Relaxed structures from a DFT study of S on P's site at the In core of the 30° Shockley partial in InP (F-43m)

They can include metastable forms and reference structures, such as a clean host or a free molecule. Learned potentials proposed many of the starting structures, and made any amorphous part.

The defect in the dipole's cell (In288P287S, charge +2, net moment 1 μB), relaxed in r2SCAN:
576
Lattice="22.3452 -20.4671 0.9988 21.172 20.4671 -0.9253 0 0 16.707" pbc="T T T"
P 13.007 9.787 -0.404
In 27.536 7.23 -0.251
P 27.512 9.78 -0.253
In 15.433 10.631 -0.278
In 29.904 10.648 -0.338
P 15.465 13.197 -0.256
P 17.895 6.388 -0.227
P 25.14 6.373 -0.191
In 20.312 7.227 -0.19
P 20.285 9.782 -0.207
In 22.697 10.628 -0.201
P 22.7 13.184 -0.164
In 17.892 14.039 -0.177
In 25.105 14.035 -0.198
In 25.208 3.821 -0.127
P 17.963 16.6 -0.087
P 25.131 16.589 -0.115
In 20.39 17.467 -0.062
In 15.861 0.443 0.036
In 22.938 0.412 0.029
P 13.524 -0.479 0.141
In 27.989 -2.992 0.244
In 13.55 -3.032 0.294
P 30.527 -7.235 0.395
P 32.971 -3.753 0.378
In 11.177 -6.563 0.484
In 32.947 -6.342 0.489
P 11.228 -4.05 0.495
P 8.739 -7.282 0.622
In 6.348 -3.007 0.739
In 35.404 -2.927 0.84
P 6.393 -0.445 0.873
In 4.06 0.467 0.992
P 42.942 -0.439 1.089
In 40.549 0.425 1.149
P 35.591 -0.367 1.249
P 4.407 3.001 1.245
In 6.861 3.831 1.305
P 6.921 6.387 1.421
In 36.01 3.928 1.502
P 9.976 -0.638 1.632
P 35.957 6.453 1.553
In 9.36 7.201 1.618
P 11.893 2.921 1.718
S 33.52 3.174 1.705
In 31.127 7.3 1.709
P 31.133 9.836 1.733
In 11.795 10.664 1.666
In 14.303 3.825 1.845
P 14.245 6.382 1.764
P 28.755 6.393 1.833
P 16.653 9.788 1.82
In 26.308 10.63 1.843
In 28.804 3.844 1.901
P 21.525 6.376 1.906
In 16.668 7.229 1.851
In 23.932 7.225 1.898
P 23.903 9.779 1.885
In 19.073 10.631 1.879
P 19.092 13.191 1.914
P 26.306 13.183 1.877
In 21.507 14.043 1.933
P 31.266 -0.451 1.987
P 19.185 2.975 1.956
P 26.425 2.964 1.964
In 21.596 3.822 1.974
P 21.565 16.602 2.023
In 23.978 17.468 1.998
P 24.175 -0.446 2.116
In 12.245 0.411 2.143
In 19.35 0.427 2.138
In 26.569 0.411 2.084
In 21.936 -16.618 2.245
P 16.95 -0.426 2.187
P 19.52 -17.484 2.291
P 22.004 -14.062 2.332
In 24.424 -13.212 2.34
In 21.995 -6.394 2.341
P 21.927 -3.839 2.265
In 17.104 -2.978 2.3
In 24.339 -2.998 2.275
In 17.211 -13.184 2.394
P 24.444 -10.653 2.372
P 17.199 -10.637 2.424
In 19.613 -9.792 2.375
In 26.866 -9.812 2.418
P 26.856 -7.25 2.387
P 19.583 -7.238 2.358
In 14.754 -6.399 2.447
P 14.71 -3.845 2.408
P 29.232 -3.842 2.363
In 31.648 -2.968 2.4
In 33.512 0.622 2.405
In 29.278 -6.405 2.464
In 9.963 -3.101 2.477
P 31.727 -10.689 2.563
In 12.376 -9.809 2.566
P 12.358 -7.265 2.609
P 34.164 -7.223 2.602
In 7.533 -6.435 2.719
In 36.596 -6.4 2.819
P 7.56 -3.886 2.777
In 7.824 0.429 2.803
P 36.655 -3.831 2.905
In 39.108 -3.015 3.008
P 2.965 -0.439 3.096
P 39.364 -0.462 3.227
In 0.577 0.434 3.151
In 36.981 0.364 3.324
P 8.135 2.928 3.377
P 37.073 2.952 3.565
In 10.593 3.723 3.746
P 10.585 6.307 3.729
In 34.784 7.286 3.675
P 32.355 6.514 3.786
In 13.001 7.209 3.835
P 13.006 9.785 3.773
In 29.923 10.66 3.836
In 32.316 4.01 3.918
In 27.547 7.243 3.928
P 27.524 9.794 3.922
In 15.43 10.635 3.898
P 15.455 13.202 3.919
P 30.022 2.947 3.963
P 15.527 2.97 3.971
In 17.953 3.818 4.028
In 25.215 3.824 4.047
P 17.887 6.375 3.951
P 25.151 6.378 3.984
In 20.305 7.223 3.988
P 20.286 9.781 3.968
In 22.698 10.634 3.975
P 22.715 13.193 4.01
In 17.882 14.037 4.005
In 25.123 14.052 3.978
In 30.114 0.365 4.124
P 22.819 2.968 4.07
P 17.944 16.597 4.103
P 25.19 16.613 4.058
In 20.367 17.461 4.12
P 27.731 -0.462 4.209
P 20.589 -0.437 4.213
In 15.661 0.426 4.237
In 22.982 0.418 4.2
P 23.126 -17.476 4.33
In 25.551 -16.614 4.338
In 20.721 -2.988 4.349
In 18.315 -16.623 4.386
P 25.627 -14.057 4.432
In 20.801 -13.206 4.426
P 23.207 -7.245 4.436
In 18.381 -6.39 4.449
P 25.562 -3.852 4.382
P 18.32 -3.838 4.381
In 27.977 -3.008 4.427
P 13.222 -0.434 4.369
P 18.386 -14.064 4.469
In 28.054 -13.213 4.501
P 20.812 -10.649 4.461
P 28.09 -10.65 4.518
In 16.007 -9.79 4.526
In 23.229 -9.802 4.456
P 15.977 -7.243 4.518
In 25.626 -6.409 4.465
P 32.988 -3.736 4.545
In 13.477 -2.984 4.475
P 13.604 -10.648 4.62
In 30.518 -9.805 4.631
P 30.532 -7.228 4.57
In 11.114 -6.354 4.671
In 32.951 -6.329 4.661
P 11.059 -3.766 4.688
P 8.735 -7.258 4.798
In 6.434 -2.999 4.906
In 35.454 -2.987 5.012
P 6.733 -0.44 4.996
In 4.288 0.427 5.132
In 33.6 0.671 5.204
P 42.879 -0.445 5.285
In 40.496 0.427 5.36
P 4.442 2.981 5.409
P 35.835 -0.474 5.462
In 6.883 3.814 5.462
P 6.932 6.377 5.584
In 35.975 3.928 5.68
P 35.988 6.463 5.744
In 9.364 7.201 5.786
In 11.794 10.665 5.84
P 11.841 2.886 5.925
P 33.591 3.118 5.898
P 14.23 6.359 5.945
In 31.139 7.297 5.91
P 31.134 9.834 5.912
In 14.274 3.794 6.033
In 28.811 3.834 6.047
P 28.762 6.388 6.005
In 16.657 7.216 6.026
P 16.649 9.778 5.993
In 26.306 10.624 6.019
P 19.191 2.976 6.129
P 26.426 2.965 6.14
In 21.6 3.822 6.147
P 21.526 6.376 6.08
In 23.933 7.223 6.071
P 23.902 9.777 6.06
In 19.07 10.624 6.054
P 19.095 13.184 6.086
P 26.299 13.176 6.058
In 21.51 14.041 6.104
P 31.478 -0.388 6.201
P 21.574 16.601 6.188
In 23.985 17.476 6.155
P 16.97 -0.435 6.282
P 24.165 -0.446 6.314
In 19.363 0.426 6.271
In 26.554 0.412 6.292
In 21.922 -16.614 6.42
P 19.503 -17.481 6.463
P 21.999 -14.058 6.509
In 24.417 -13.2 6.517
P 24.446 -10.643 6.547
P 19.584 -7.232 6.543
In 21.997 -6.392 6.522
P 14.711 -3.854 6.534
P 21.928 -3.837 6.452
P 29.261 -3.821 6.535
In 17.103 -2.986 6.455
In 24.339 -2.997 6.457
In 17.224 -13.172 6.573
P 17.208 -10.625 6.61
In 19.619 -9.784 6.556
In 26.87 -9.802 6.597
P 26.866 -7.239 6.564
In 14.76 -6.406 6.604
In 29.29 -6.389 6.638
In 31.681 -2.927 6.573
In 12.103 0.403 6.564
P 31.728 -10.69 6.736
In 12.377 -9.815 6.703
P 12.361 -7.272 6.697
P 34.161 -7.222 6.777
In 7.526 -6.45 6.907
In 9.927 -3.1 6.917
In 36.597 -6.415 7.01
P 7.528 -3.905 6.997
P 36.651 -3.851 7.113
In 39.093 -3.003 7.199
P 3.002 -0.429 7.187
In 7.679 0.445 7.229
In 0.609 0.436 7.272
P 39.316 -0.447 7.453
In 36.941 0.461 7.566
P 8.089 2.964 7.579
P 9.931 -0.628 7.741
P 37.11 3.012 7.752
In 34.768 7.304 7.842
In 10.56 3.742 7.942
P 10.574 6.321 7.907
P 13.006 9.786 7.947
In 32.358 3.92 7.986
P 32.363 6.463 7.974
In 12.996 7.212 8.011
In 29.908 10.642 8.014
P 15.557 2.976 8.143
P 30.008 3.001 8.149
P 17.894 6.389 8.127
In 27.544 7.224 8.101
P 20.284 9.782 8.146
P 27.515 9.776 8.098
In 15.435 10.624 8.076
P 15.468 13.188 8.098
In 30.2 0.459 8.244
P 22.813 2.966 8.247
In 17.968 3.837 8.199
In 25.213 3.821 8.223
P 25.144 6.373 8.16
In 20.312 7.227 8.163
In 22.697 10.628 8.152
P 22.7 13.184 8.189
In 17.893 14.035 8.178
In 25.105 14.035 8.156
P 25.13 16.589 8.238
P 17.968 16.595 8.269
In 20.393 17.465 8.293
P 20.538 -0.431 8.396
P 27.816 -0.44 8.369
In 15.86 0.443 8.388
In 22.939 0.414 8.381
P 23.134 -17.475 8.493
In 25.561 -16.616 8.495
In 20.703 -2.983 8.526
P 13.523 -0.479 8.493
In 18.347 -16.608 8.576
P 18.4 -14.053 8.65
P 25.631 -14.059 8.597
In 20.811 -13.198 8.607
P 20.823 -10.642 8.639
In 23.238 -9.796 8.636
P 23.219 -7.239 8.613
In 18.367 -6.384 8.628
In 25.636 -6.398 8.64
P 18.297 -3.829 8.56
P 25.581 -3.839 8.557
In 13.55 -3.032 8.647
In 27.998 -2.992 8.594
In 28.061 -13.226 8.667
P 28.091 -10.659 8.691
In 15.992 -9.782 8.703
P 15.958 -7.23 8.699
P 30.528 -7.234 8.747
P 32.971 -3.75 8.728
P 13.579 -10.616 8.799
In 30.517 -9.812 8.806
In 11.177 -6.563 8.837
In 32.947 -6.341 8.839
P 11.228 -4.05 8.848
P 8.74 -7.286 8.973
In 6.347 -3.008 9.092
In 35.415 -2.971 9.188
P 6.392 -0.445 9.226
In 4.059 0.467 9.346
P 42.962 -0.442 9.45
In 40.575 0.426 9.513
P 35.656 -0.42 9.612
P 4.404 3.002 9.597
In 6.859 3.831 9.658
P 6.92 6.387 9.774
In 35.968 3.919 9.861
P 35.98 6.457 9.908
P 9.975 -0.638 9.985
In 9.359 7.199 9.971
In 11.795 10.66 10.018
P 11.892 2.921 10.071
P 33.554 3.154 10.087
P 14.244 6.382 10.117
In 31.14 7.298 10.064
P 31.134 9.837 10.088
In 14.303 3.825 10.198
In 28.806 3.841 10.246
P 28.762 6.393 10.186
In 16.668 7.227 10.205
In 23.934 7.224 10.249
P 16.653 9.786 10.177
P 23.905 9.779 10.237
In 19.074 10.629 10.233
In 26.31 10.628 10.194
P 26.307 13.181 10.229
P 19.186 2.977 10.309
P 26.424 2.968 10.317
In 21.597 3.823 10.326
P 21.526 6.377 10.259
P 19.093 13.188 10.27
In 21.508 14.041 10.287
P 31.308 -0.455 10.405
In 26.569 0.416 10.431
P 21.567 16.6 10.379
In 23.979 17.467 10.352
P 16.948 -0.425 10.539
P 24.177 -0.444 10.467
In 12.244 0.41 10.496
In 19.347 0.428 10.489
In 33.545 0.671 10.493
P 19.536 -17.482 10.644
In 21.947 -16.616 10.599
P 21.931 -3.836 10.618
In 24.342 -2.995 10.627
P 22.01 -14.059 10.686
In 17.218 -13.175 10.746
In 24.428 -13.209 10.693
P 24.448 -10.65 10.725
In 19.619 -9.785 10.727
P 19.587 -7.232 10.711
P 26.859 -7.247 10.741
In 21.999 -6.39 10.693
P 29.239 -3.839 10.717
In 17.104 -2.977 10.653
P 17.208 -10.628 10.778
In 26.869 -9.809 10.771
In 14.755 -6.397 10.8
In 29.281 -6.405 10.816
P 14.71 -3.843 10.762
In 9.963 -3.101 10.83
In 31.663 -2.989 10.768
P 31.726 -10.69 10.916
In 12.376 -9.806 10.919
P 12.358 -7.262 10.962
P 34.164 -7.228 10.953
In 7.534 -6.437 11.07
P 7.561 -3.887 11.13
In 36.6 -6.418 11.175
In 7.824 0.429 11.156
P 36.662 -3.851 11.26
In 39.111 -3.021 11.362
P 2.973 -0.441 11.454
In 0.587 0.435 11.512
P 39.369 -0.465 11.583
In 37.007 0.406 11.667
P 8.134 2.928 11.73
P 37.12 2.976 11.912
In 34.779 7.288 12.009
In 10.593 3.722 12.099
P 10.584 6.307 12.082
P 13.006 9.783 12.127
In 32.342 4.002 12.176
P 32.351 6.519 12.155
In 13.001 7.208 12.188
In 29.924 10.662 12.188
P 15.527 2.971 12.324
P 30.018 2.981 12.331
P 17.888 6.375 12.305
P 25.152 6.38 12.337
In 20.306 7.222 12.341
In 27.549 7.243 12.276
P 20.287 9.78 12.322
P 27.525 9.795 12.275
In 15.43 10.632 12.255
In 22.7 10.632 12.328
P 15.455 13.2 12.28
In 25.125 14.051 12.331
P 22.819 2.97 12.423
In 17.953 3.818 12.382
In 25.215 3.826 12.4
P 22.716 13.191 12.365
In 17.883 14.034 12.36
P 25.192 16.612 12.412
In 22.975 0.419 12.546
In 30.086 0.416 12.481
P 17.945 16.595 12.458
In 20.369 17.459 12.475
P 27.726 -0.46 12.557
P 20.584 -0.437 12.563
In 15.661 0.427 12.59
P 23.13 -17.475 12.687
In 18.349 -16.612 12.742
In 25.554 -16.613 12.693
P 18.32 -3.837 12.734
P 25.565 -3.849 12.735
In 20.721 -2.988 12.701
P 13.222 -0.434 12.722
P 18.398 -14.055 12.821
P 25.628 -14.057 12.787
In 20.81 -13.2 12.78
P 20.816 -10.644 12.814
In 23.233 -9.799 12.81
P 23.209 -7.242 12.79
In 18.381 -6.389 12.802
In 25.628 -6.406 12.818
In 13.477 -2.983 12.829
In 27.981 -3.007 12.779
In 28.054 -13.214 12.855
P 28.089 -10.651 12.872
In 16.007 -9.788 12.876
P 15.977 -7.241 12.871
P 30.529 -7.233 12.925
P 32.985 -3.757 12.908
P 13.605 -10.645 12.973
In 30.517 -9.809 12.985
In 11.114 -6.353 13.024
In 32.951 -6.349 13.017
P 11.058 -3.765 13.042
P 8.735 -7.256 13.152
In 6.435 -3 13.26
In 35.445 -3.01 13.351
P 6.737 -0.441 13.35
In 4.293 0.426 13.489
P 42.878 -0.446 13.641
In 40.496 0.429 13.715
In 33.543 0.65 13.668
P 35.788 -0.47 13.753
P 4.444 2.98 13.765
In 6.885 3.814 13.816
P 6.933 6.377 13.938
In 35.98 3.925 14.003
P 35.984 6.459 14.083
In 9.365 7.2 14.14
P 33.581 3.117 14.222
In 11.796 10.662 14.196
P 11.842 2.887 14.279
P 14.23 6.359 14.3
In 31.132 7.307 14.256
P 16.649 9.778 14.35
P 31.132 9.842 14.271
In 14.274 3.794 14.387
In 28.801 3.847 14.404
P 21.526 6.375 14.434
P 28.756 6.398 14.363
In 16.657 7.215 14.38
In 23.933 7.223 14.423
P 23.902 9.777 14.414
In 19.071 10.623 14.408
In 26.306 10.625 14.371
P 19.096 13.184 14.441
P 26.299 13.176 14.412
P 31.421 -0.419 14.541
P 19.191 2.975 14.483
P 26.42 2.968 14.497
In 21.6 3.822 14.501
In 21.511 14.041 14.458
P 21.575 16.6 14.543
In 23.986 17.476 14.509
P 16.97 -0.435 14.636
In 19.363 0.426 14.624
In 26.531 0.415 14.634
P 24.148 -0.448 14.66
P 19.514 -17.481 14.826
In 21.931 -16.613 14.782
P 21.926 -3.839 14.804
In 17.103 -2.986 14.809
In 24.336 -2.998 14.809
P 22.001 -14.057 14.865
In 17.223 -13.174 14.92
In 24.419 -13.2 14.872
P 24.445 -10.643 14.902
In 19.618 -9.786 14.908
P 19.583 -7.233 14.896
P 26.863 -7.241 14.918
In 21.996 -6.393 14.875
P 14.711 -3.854 14.888
P 29.251 -3.827 14.892
In 31.675 -2.961 14.937
In 12.104 0.403 14.918
P 17.206 -10.627 14.961
In 26.869 -9.804 14.952
In 14.76 -6.405 14.957
In 29.286 -6.396 14.995
P 31.729 -10.69 15.091
In 12.376 -9.812 15.052
P 12.361 -7.27 15.051
P 34.162 -7.226 15.135
In 7.527 -6.449 15.26
In 9.927 -3.1 15.271
In 36.593 -6.403 15.365
P 7.529 -3.905 15.351
P 36.639 -3.832 15.47
In 39.087 -3.004 15.549
P 3.002 -0.429 15.541
In 0.608 0.435 15.627
In 7.681 0.446 15.584
P 39.276 -0.442 15.789
In 36.891 0.453 15.911
P 8.091 2.964 15.933
P 9.933 -0.628 16.096
P 37.087 3.005 16.09
In 34.774 7.307 16.177
In 10.562 3.742 16.296
In 32.318 3.95 16.266
P 10.575 6.321 16.261
P 32.366 6.475 16.328
In 12.997 7.212 16.365
P 15.557 2.976 16.497
P 30.005 2.994 16.508
In 30.155 0.446 16.589
P 22.81 2.965 16.602
In 17.969 3.836 16.553
P 20.536 -0.433 16.75
P 27.777 -0.442 16.706
P 23.137 -17.477 16.853
In 18.34 -16.61 16.928
In 25.563 -16.616 16.852
P 18.296 -3.831 16.913
P 25.574 -3.843 16.91
In 20.702 -2.985 16.879
P 18.391 -14.055 17.002
P 25.631 -14.059 16.952
In 20.806 -13.201 16.961
In 28.062 -13.226 17.022
P 28.091 -10.66 17.046
P 20.818 -10.646 16.992
In 23.234 -9.799 16.99
P 23.214 -7.242 16.967
In 18.366 -6.385 16.981
In 25.632 -6.401 16.995
In 15.992 -9.783 17.054
P 15.957 -7.232 17.053
P 13.577 -10.616 17.15
In 30.517 -9.813 17.16
